Simulation summary

crystal	system	theory	remark	result
InGaZnO4 in a low-density amorphous state at 4.75 g/cm³	mean spectrum of 8 random O atoms, quenched sample no. 2, free of defects, convolved with a 1 eV broadening function, energies calibrated on the observed peak of ZnO	r2SCAN with a full core hole	such values missed their lab check; a learned potential made the glass	oxygen K-edge XAS onset (0.25 Mb cross-section threshold) 531.90 eV; center of mass of the O K-edge XAS spectrum between 528 and 548 eV 538.44 eV; position of the only O K-edge absorption peak 534.9 eV
polar Pca2₁ Hf0.5Zr0.5O2 containing Bi on 12.5% of cation sites together with compensating O-site vacancies on 3.12% of O sites	fully relaxed, single Hf14Zr14Bi4O62 SQS	hybrid DFT (HSE06)	-	⟨ε^S⟩, static relative permittivity 26.1; long-axis (a) static dielectric constant, strain-clamped 22.4; low-frequency dielectric constant along [010], clamped cell 26.6; static dielectric tensor component ε_33 at fixed strain, with 3 along the polar axis c 29.1